Simulation summary

According to HSE06 hybrid DFT, an N vacancy with added 2 H near the interface of Si3N4 on Si(001) (2.1 Å into the amorphous Si3N4 from interface 1) (remark: one site in one model; the defect moves or rebonds away from this site; includes a wider rearrangement of the stack; not checked against measurements) has a binding energy (positive if bound) relative to 2 separate atoms of interstitial H 4.3 Å into the amorphous Si3N4 (Fermi level at mid-gap of Si) of 0.74 eV and a binding energy (positive if bound) relative to 2 separate atoms of interstitial H 4.3 Å into the amorphous Si3N4 (Fermi level at the CBM of Si) of 2.99 eV. At the HSE06 ΔSCF on r2SCAN+rVV10 geometries level, an F atom (bonded to 2 Hf of the surface) of reacted NF3 (split into NO (with O from the slab, with no bond to the surface) and 3 × F (on Hf)) on fluorinated (001)-oriented m-HfO2 slab with 7.6 bridge-bonded F atoms per nm² (coverage 0.95 per nm²) (remark: its lab check passed, but had no case like this; one of several forms of this termination; the surface is metastable, as it has a lower form; other products may be lower) shows a F 1s binding energy (referenced to the vacuum level of the adsorbate-free surface, calibrated to one measured line) of 692.02 eV. At the r2SCAN+rVV10 level, tellurium-doped 2H-MoSe2 (P63/mmc) at a doping level of 3.2×10²⁰ atoms/cm³ (1% Se-site substitution) (bulk layered crystal, periodic array of neutral dopants, at the undoped r2SCAN+rVV10 lattice, site symmetry 3m) (remark: not checked against measurements) shows a mean nearest-neighbour distance of tellurium of 2.698 Å, a Te off-centering distance of 0.21 Å and a mean nearest-neighbour distance at the substitution site in the pristine host of 2.530 Å. At the DD-r2SCAN level, the complex formed by interstitial N and N incorporated on the C sublattice (N(i)–N(C)) in 4H-SiC (on the quasi-cubic site of C, net spin 0 μB at charge +2 and 1 μB at charge +1) (remark: the pair isn't bound at some charges; such values missed their lab check) shows an emission FWHM at 0 K for electron capture in charge state +2 of 0.48 eV. At the HSE06 on r2SCAN geometries level, an O atom (bonded to 1 In and 3 Zn; 2.68 Å from the defect) at interstitial H (charge +1; as a hydroxyl; nearest metals Zn at 2.4 Å, Zn at 2.5 Å, Zn at 2.5 Å, Zn at 2.6 Å and Zn at 2.6 Å) in amorphous indium-zinc oxide (1:5 In:Zn) (remark: such values missed their lab check; a learned potential made the glass; includes a lasting rearrangement of the glass) shows a ¹⁷O C_Q of 4.46 MHz. At the rev-vdW-DF2 level, the reaction Ir(cod)(Cp)* → Ir(cyclo[CCHCHCHCH])(cod)* + H* on Ir(211) precovered with 5.5 H per nm² (1.82 nm² cell, cod: 1,5-cyclooctadiene) (remark: this method missed its lab check on clean surfaces' barriers; an adsorbate's ring lies on the surface, and has nearly left its metal; the barrier may be far too high, as the path may not begin at the reactant's lowest pose) shows a reaction barrier measured from the adsorbed reactant of 0.51 eV. At the DFT (PBEsol) level, the band of the bend of OH bonded to Al and Si (one mode per cell) at the reacting site after the step O-SiMe3* + AlCl3 → O-AlCl2* + SiMe3Cl (earlier: SiMe3(NMe2) binds at O-H and loses NMe2 as HNMe2) on α-cristobalite SiO2(101) slab bearing 4.9 single silanols (≡Si-OH) per square nanometer of surface (1.6 nm² cell) (remark: not checked against measurements; the product may have lower forms; rough, from few k-points) shows an absolute IR intensity A per cell (E ∥ surface, both directions summed) of 120 km/mol. At the TASK on r2SCAN geometries level, rutile GeO2 (P42/mnm) doped with Nb on 4.17% of the Ge sites (1.5×10²¹ cm⁻³) (periodic array of neutral dopants, at the undoped r2SCAN lattice, no spin-orbit coupling) (remark: not checked against measurements) shows a band center of the minority-spin Nb d impurity band in the conduction band relative to E_VBM of 5.15 eV, a bottom of the minority-spin Nb d level in the conduction band above the valence band edge of 4.77 eV, an E_top(Nb d, minority spin, in CB) − E_VBM of 5.45 eV, an occupancy of the minority-spin Nb d resonance in the conduction band of 0.0 % and a share on Nb of the minority-spin Nb d level in the conduction band of 69 %. According to r2SCAN+rVV10, the reaction N(g) → N(surface) on N-adsorbed Rh(111) (θ = 4.0 N/nm², initially adsorbate-free surface) (0.75 nm² cell) (remark: this method missed its lab check; its electronic state is in doubt; r2SCAN+rVV10's magnetism here may be an artefact) has a mean differential reaction energy over the range from zero to this coverage of -5.29 eV. At the DD-PBE0 on HSE06 geometries level, the complex formed by Sn on a lattice site and Be on a lattice site (Sn(C)–Be(C)) in diamond (C) (charge +1, spin 1/2, about Cs symmetry, nucleus: C with 4 C at 1.52 to 1.55 Å, 2.37 Å from the atom with the most spin, mean of 4 alike) shows a ¹³C Fermi contact term a of 8.07 MHz, a ¹³C anisotropic hyperfine parameter b (A∥ = a + 2b) of 2.97 MHz and a N↑ − N↓ in the atom's Voronoi cell of 0.020 electrons. According to r2SCAN on r2SCAN+rVV10 geometries, a Cl atom (bonded to 2 In of the surface) of reacted SiHCl3 (split into Cl2HSi (on O) and Cl (on In)) on bare (111) surface of cubic bixbyite In2O3 (coverage 0.56 per nm²) (remark: other products may be lower) has a Q_Bader of Cl (ground state) of -0.67 e, an atoms-in-molecules (AIM) charge on Cl with the core vacancy present and its charge counted of 0.03 e and a change in adsorbate Bader electron population from the ground state to the core-hole state (overestimates electron transfer) of 0.28. According to PBEsol + harmonic transition-state theory on rescaled r2SCAN geometries and vibrations, migration of the B interstitial in MoP (space group P-6m2, #187) (in the fastest direction, along [001], under 1 bar each of B2H6 and H2, as if the solution stayed dilute and no compound formed) (remark: not checked against measurements) has a log10 permeability in atoms/(m·s) at 100 °C of -13.1, a log10 permeability in atoms/(m·s) at 400 °C of 5.0 and a log10 permeability in atoms/(m·s) at 800 °C of 13.5.